{"formula": "C12H12AgN5O5S", "sg": "No. 2", "xc": "r²SCAN+rVV10", "2p-projected electron count per N site in the occupied bands": 3.1, "centre of gravity of the occupied N 2p states with respect to the top of the valence band [eV]": -5.55, "1s-projected electron count per H site in the occupied bands": 0.6, "centre of gravity of the occupied H 1s states with respect to the top of the valence band [eV]": -6.79, "3p-projected electron count per S site in the occupied bands": 3.7, "centre of gravity of the occupied S 3p states with respect to the top of the valence band [eV]": -4.73}